Formula & Space group & System & Theory & Remark & Result \\
\hline
wurtzite GaN & P63mc & Mo on Ga's site, charge +3, no free-carrier scattering, 1e20 defects/cm³, averaged over directions & HSE06 (partly with r2SCAN force constants) + T-matrix and Boltzmann transport & the same calculation in r2SCAN missed its lab check on dopants that give free carriers; the defect's scattering is probably a little low; from a small supercell, whose images affect the defect strongly & decrease in the lattice contribution to the thermal conductivity at 300 K 48 %; increase in inverse thermal conductivity at 300 K 3.9 m K/kW \\
4H-CSi & - & point defect $\mathrm{Fe_{C}}$, 4H polytype, quasi-cubic (k) C site, neutral, Fe relaxed off the site, like an interstitial beside a vacancy, 1e20 defects/cm³, averaged over directions & PBEsol (partly with r2SCAN force constants) + T-matrix and Boltzmann transport & the same calculation in r2SCAN missed its lab check; from a small supercell, whose images affect the defect strongly & decrease in the lattice contribution to the thermal conductivity at 300 K 67 %; increase in inverse thermal conductivity at 300 K 4.8 m K/kW \\
zincblende BP & F-43m & point defect $\mathrm{C_{P}}$, charge -1, no free-carrier scattering, 1e20 defects/cm³ & r2SCAN + T-matrix and Boltzmann transport & this method missed its lab check on dopants that give free carriers & decrease in the lattice contribution to the thermal conductivity at 300 K 23 %; increase in inverse thermal conductivity at 300 K 0.63 m K/kW \\
C & Fd-3m & point defect $\mathrm{Sb_{C}}$, neutral, 1 unpaired electron, 1e20 defects/cm³ & HSE06 (partly with r2SCAN force constants) + T-matrix and Boltzmann transport & the same calculation in r2SCAN missed its lab check; leaves out scattering by the defect's spin or reorientation; rough, as its electronic state depends on the k-points; the force constants are rough & decrease in the lattice contribution to the thermal conductivity at 300 K 84 %; increase in inverse thermal conductivity at 300 K 1.9 m K/kW \\
β-Ga2O3 & C2/m & Y on Ga's site, octahedral Ga site, neutral, 1e20 defects/cm³, averaged over directions & r2SCAN + T-matrix and Boltzmann transport & this method missed its lab check; probably a little high, from the phonon mesh & decrease in the lattice contribution to the thermal conductivity at 300 K 19 %; increase in inverse thermal conductivity at 300 K 12 m K/kW \\
ZB AsIn & - & point defect $\mathrm{Se_{As}}$, charge +1, no free-carrier scattering, 1e20 defects/cm³ & PBEsol (partly with r2SCAN force constants) + T-matrix and Boltzmann transport & the same calculation in r2SCAN missed its lab check on dopants that give free carriers; the defect's scattering is probably a little low; the host's gap nearly or wholly closes in this functional & decrease in the lattice contribution to the thermal conductivity at 300 K 13 %; increase in inverse thermal conductivity at 300 K 7.1 m K/kW \\
cubic In$_{2}$O$_{3}$ & - & point defect $\mathrm{Li_{In}}$, C2-symmetric In site, charge -2, no free-carrier scattering, 1e20 defects/cm³ & PBEsol (partly with r2SCAN force constants) + T-matrix and Boltzmann transport & the same calculation in r2SCAN missed its lab check on dopants that give free carriers; the defect's scattering is probably a little low; the change in the bonds probably reaches beyond the atoms calculated; rough, as an atom is too loosely held to be harmonic & decrease in the lattice contribution to the thermal conductivity at 300 K 16 %; increase in inverse thermal conductivity at 300 K 15 m K/kW \\
beta-Si3N4 & P63/m & La on Si's site, charge -1, La relaxed off the site, like an interstitial beside a vacancy, no free-carrier scattering, 1e20 defects/cm³, averaged over directions & HSE06 (partly with r2SCAN force constants) + T-matrix and Boltzmann transport & the same calculation in r2SCAN missed its lab check on dopants that give free carriers; the defect's scattering is probably a little low; this method makes the pure crystal's conductivity far too high; a defect's relative effect may be much too large & decrease in the lattice contribution to the thermal conductivity at 300 K 73 % \\
zinc-blende GaAs & F-43m & Re on Ga's site, neutral, 1e20 defects/cm³ & r2SCAN + T-matrix and Boltzmann transport & this method missed its lab check & decrease in the lattice contribution to the thermal conductivity at 300 K 30 %; increase in inverse thermal conductivity at 300 K 9.9 m K/kW \\
α-Al$_{2}$O$_{3}$ & R-3c & point defect $\mathrm{Co_{Al}}$, neutral, 1e20 defects/cm³, averaged over directions & r2SCAN + T-matrix and Boltzmann transport & this method missed its lab check & decrease in the lattice contribution to the thermal conductivity at 300 K 7.0 %; increase in inverse thermal conductivity at 300 K 1.9 m K/kW \\
diamond cubic Si & Fd-3m & Re on Si's site, charge -1, no free-carrier scattering, 1e20 defects/cm³ & PBEsol (partly with r2SCAN force constants) + T-matrix and Boltzmann transport & the same calculation in r2SCAN missed its lab check on dopants that give free carriers; from a small supercell, whose images affect the defect strongly & decrease in the lattice contribution to the thermal conductivity at 300 K 63 %; increase in inverse thermal conductivity at 300 K 13 m K/kW \\
α-BeO & - & point defect $\mathrm{Li_{Be}}$, charge -1, no free-carrier scattering, 1e20 defects/cm³, averaged over directions & PBEsol (partly with r2SCAN force constants) + T-matrix and Boltzmann transport & the same calculation in r2SCAN missed its lab check on dopants that give free carriers; the defect's scattering is probably a little low & decrease in the lattice contribution to the thermal conductivity at 300 K 34 %; increase in inverse thermal conductivity at 300 K 1.4 m K/kW \\
GaInO$_{4}$Zn & R3m & vacancy on O's site, ordered model, (1 Zn + 3 In)-coordinated O site, neutral, 1e20 defects/cm³, averaged over directions & r2SCAN + T-matrix and Boltzmann transport & this method missed its lab check; the real, disordered material conducts heat much less well; probably a little high, from the phonon mesh; a lower structure may have been missed; this charge state may not be the stable one & decrease in the lattice contribution to the thermal conductivity at 300 K 30 %; increase in inverse thermal conductivity at 300 K 17 m K/kW \\
wurtzite ZnO & P63mc & P on O's site, charge -1, no free-carrier scattering, 1e20 defects/cm³, averaged over directions & PBEsol (partly with r2SCAN force constants) + T-matrix and Boltzmann transport & the same calculation in r2SCAN missed its lab check on dopants that give free carriers; the defect's scattering is probably a little low; the change in the bonds probably reaches beyond the atoms calculated & decrease in the lattice contribution to the thermal conductivity at 300 K 31 %; increase in inverse thermal conductivity at 300 K 9.7 m K/kW \\
zinc-blende InP & F-43m & Ru on In's site, charge +1, no free-carrier scattering, 1e20 defects/cm³ & r2SCAN + T-matrix and Boltzmann transport & this method missed its lab check on dopants that give free carriers; the defect's scattering is probably a little low & decrease in the lattice contribution to the thermal conductivity at 300 K 47 %; increase in inverse thermal conductivity at 300 K 14 m K/kW \\
cubic BN & - & point defect $\mathrm{Sb_{B}}$, charge +1, 1 unpaired electron, no free-carrier scattering, 1e20 defects/cm³ & r2SCAN + T-matrix and Boltzmann transport & this method missed its lab check on dopants that give free carriers; the defect's scattering is probably a little low; leaves out scattering by the defect's spin or reorientation & decrease in the lattice contribution to the thermal conductivity at 300 K 68 %; increase in inverse thermal conductivity at 300 K 2.6 m K/kW \\